{"compound": "3-layer WS₂ nanosheet with AbA BaB AbA interlayer registry", "system": "stacking written from the bottom layer up, anion sites capitalized", "method": "LDA", "remark": "not checked against measurements; the LDA lacks long-range dispersion", "per-interface interlayer cohesive energy [meV Å⁻²]": 12.70}
{"compound": "a 4-layer stack of MoS2 in AbA CaC AbA BcB stacking", "system": "sites lettered from the bottom, anions in capitals", "method": "LDA", "remark": "not checked against measurements; the LDA lacks long-range dispersion", "per-interface interlayer cohesive energy [meV Å⁻²]": 12.63}
{"compound": "5-layer stack of WSe2 in AbA CaC AcA BaB AbA stacking", "system": "stacking written from the bottom layer up, anion sites capitalized", "method": "r2SCAN+rVV10", "remark": "not checked against measurements", "per-interface interlayer cohesive energy [meV Å⁻²]": 22.21, "electrostatic potential of the top vacuum region relative to the bottom one [mV]": 96.5, "vertical electric polarisation P_2D (upwards taken as positive) [pC/m]": 0.854}
{"compound": "bilayer of MoSSe (S-Mo-Se from the bottom) on WSe2 sliding from AbA BaB to AbA CbC stacking", "system": "sites labeled bottom to top, uppercase for anions and lowercase for cations, strained to the same lattice parameter", "method": "optB86b-vdW", "remark": "not checked against measurements; sensitive to the choice of valence shells", "interlayer adhesion energy in AbA BaB stacking [meV Å⁻²]": 25.34, "energy barrier for sliding out of AbA BaB stacking [meV per unit cell]": 23.54, "activation energy per unit area for sliding away from the AbA BaB registry [meV Å⁻²]": 2.557, "activation energy for interlayer sliding from AbA CbC stacking [meV per unit cell]": 6.22, "maximum interlayer shear stress for sliding out of AbA BaB stacking [MPa]": 566}
{"compound": "4-layer stack of H-MoTe2 in AbA BaB AcA CaC stacking", "system": "stacking written from the bottom layer up, anion sites capitalized", "method": "LDA", "remark": "not checked against measurements; the LDA lacks long-range dispersion", "per-interface interlayer cohesive energy [meV Å⁻²]": 14.93}
{"compound": "3-layer stack of GaS in AbbA CaaC AbbA stacking", "system": "stacking written from the bottom layer up, anion sites capitalized", "method": "LDA", "remark": "not checked against measurements; the LDA lacks long-range dispersion", "per-interface interlayer cohesive energy [meV Å⁻²]": 8.47}
{"compound": "4-layer stack of BN in Ab Bc Cb Bc stacking", "system": "stacking written from the bottom layer up, anion sites capitalized", "method": "LDA", "remark": "not checked against measurements; the LDA lacks long-range dispersion", "per-interface interlayer cohesive energy [meV Å⁻²]": 10.11}
{"compound": "R-type (parallel) bilayer InSe sliding from the AbbA BccB state to the AbbA CaaC state", "system": "ε_biaxial = -2%, registry given bottom first, anions in caps", "method": "optB86b-vdW", "remark": "not checked against measurements; sensitive to the choice of valence shells", "layer-layer binding energy [meV Å⁻²]": 18.89, "barrier to relative in-plane translation of the layers [meV per unit cell]": 17.49, "sliding energy barrier per unit area [meV Å⁻²]": 1.300, "maximum interlayer shear stress [MPa]": 287}